amorphous SiO2 with 4.1 OH/nm², reaction [C4H9O3P]H* + MoOCl4 → [C4H9O3P]MoOCl3* + HCl at a full inhibitor layer of butylphosphonic acid (bound by BuPO3H2 + OH* → PC4H10O3* + H2O; 3.4 per nm²), cell footprint 1.45 nm² by r²SCAN+rVV10 (remark: not checked against measurements; an unconfirmed saddle; one patch of a glass that a learned potential made; the slab has a lower form) => transition-state level, with the zero of energy at the separated reactants 0.26 eV, activation barrier from the adsorbed state 1.13 eV
amorphous HfO2 with 6.7 OH/nm², reaction O-[C5H13O2Si]* + MoO2Cl2 → O-MoO2Cl* + [C5H13O2Si]Cl* at a full inhibitor layer of trimethoxy(propyl)silane (bound by Si(nPr)(OMe)3 + H* → SiC5H13O2* + CH4O; 2.5 per nm²), less one molecule per cell,, cell footprint 1.19 nm² by optB88-vdW//r²SCAN+rVV10 (remark: not checked against measurements; one patch of a glass that a learned potential made) => transition-state level, with the zero of energy at the separated reactants -0.01 eV, activation barrier from the adsorbed state 1.55 eV, E(adsorbed products) − E(separated reactants) -0.86 eV
pristine W(110), reaction Mo(CO)6 → Mo(CO)5* + CO* at a full inhibitor layer of N,N-dimethylaniline (bound by PhNMe2 → C8H10N* + ½ H2; 2.0 per nm²), cell footprint 1.48 nm² by rev-vdW-DF2//r²SCAN+rVV10 (remark: not checked against measurements) => transition-state level, with the zero of energy at the separated reactants 0.14 eV, activation barrier from the adsorbed state 0.50 eV, inhibitor-induced shift in transition-state energy (inhibited minus uninhibited surface, each at its best site) 4.98 eV, E(adsorbed products) − E(separated reactants) -1.79 eV
a-Si3N4 with an areal density of 4.3 per nm² for NH2 and 4.3 per nm² for NH, reaction N-H* + HfCp(OMe)3 → N-Hf(C5H5)(OMe)2* + MeOH (HfCp(OMe)3 = (cyclopentadienyl)trimethoxohafnium) at a full inhibitor layer of acetylacetone (enol) (bound by Hacac + NH2* → C5H7O2* + NH3; 3.4 per nm²), cell footprint 1.16 nm² by rev-vdW-DF2//r²SCAN+rVV10 (remark: not checked against measurements; from a constrained structure, not a true saddle; its edge-sharing tetrahedra may be unusually reactive; one patch of a glass that a learned potential made; the slab has a lower form) => transition-state level, with the zero of energy at the separated reactants 3.95 eV, activation barrier from the adsorbed state 4.74 eV, inhibitor-induced shift in transition-state energy (inhibited minus uninhibited surface, each at its best site) 4.33 eV
bare Cu(111), reaction [C8H17S]* + Hf(NMe2)4 → NMe2* + [C8H17S]Hf(NMe2)3 (Hf(NMe2)4 = tetrakis(dimethylamido)hafnium) at a full inhibitor layer of 1-octanethiol (bound by OctSH → C8H17S* + ½ H2; 6.1 per nm²), less one molecule per cell,, 1.48 nm² cell by r²SCAN+rVV10 (remark: not checked against measurements; from a constrained structure, not a true saddle) => transition-state level, with the zero of energy at the separated reactants 4.91 eV, activation barrier from the adsorbed state 5.52 eV
amorphous Al2O3 with 7.2 OH/nm², reaction Ta(NMe2)5 → Ta(NMe2)4* + NMe2* (Ta(NMe2)5 = pentakis(dimethylamido)tantalum), cell footprint 1.11 nm² by optB88-vdW//r²SCAN+rVV10 (remark: r2SCAN+rVV10 missed its lab check on barriers; a higher saddle may lie on the way; a lower path may exist; crowded by its periodic images; one patch of a glass that a learned potential made; other bonds change too; the slab has a lower form) => transition-state level, with the zero of energy at the separated reactants 1.07 eV
amorphous TiO2 with 4.1 OH/nm², reaction O-H* + MoO2Cl2 → O-MoO2Cl* + HCl at a full inhibitor layer of trimethoxy(propyl)silane (bound by Si(nPr)(OMe)3 + H* → SiC5H13O2* + CH4O; 2.0 per nm²), cell footprint 1.46 nm² by optB88-vdW//r²SCAN+rVV10 (remark: not checked against measurements; from a constrained structure, not a true saddle; one patch of a glass that a learned potential made; the products lie above the transition state) => transition-state level, with the zero of energy at the separated reactants -0.78 eV, inhibitor-induced shift in transition-state energy (inhibited minus uninhibited surface, each at its best site) 0.00 eV
porous organosilicate glass (SiCOH) with a CH3:Si ratio of 2:3 (Si27C18O45H54 model), reaction Si-O + H2O → Si-OH + H-O of one molecule with one Si-O bond, local geometry of one site selected for a low transition state: Si–O 1.61 Å, Si–O–Si 148°, 4 O nearest neighbours at the attacked Si, 2 Si at the leaving O by PBE0-D3(BJ) on r²SCAN+rVV10 geometries (remark: barely checked against measurements; the glass is a bond-switching model; probably about 0.2 eV too low, to judge by coupled cluster on molecules) => E_TS (vs. free gas + empty glass) 1.07 eV, transition-state energy above the molecule's lowest state beside the bond 1.36 eV
pristine Ru(0001), reaction Hf(OtBu)4 → Hf(OtBu)3* + OtBu* (Hf(OtBu)4 = tetrakis(tert-butoxo)hafnium) at a full inhibitor layer of acetic acid (bound by AcOH → C2H3O2* + ½ H2; 7.6 per nm²), cell footprint 1.57 nm² by rev-vdW-DF2//r²SCAN+rVV10 (remark: not checked against measurements; a surface atom is drawn up, over an unknown barrier; from a constrained structure, not a true saddle; the inhibitors move aside, over an unknown barrier) => transition-state level, with the zero of energy at the separated reactants 7.20 eV, activation barrier from the adsorbed state 7.82 eV, inhibitor-induced shift in transition-state energy (inhibited minus uninhibited surface, each at its best site) 8.86 eV